Q: What does ωB97X-D3(BJ) give for the reactant complex of the gas-phase ligand exchange V(N(CH3)2)4 + AlCl3 → V(N(CH3)2)3Cl + Al(N(CH3)2)Cl2 (2S+1 = 2)?
A: The Al–N separation for the bond created by the reaction is 1.93 angstrom and the aluminum-nitrogen bond order from Mayer analysis for the bond that the reaction forms is 0.65.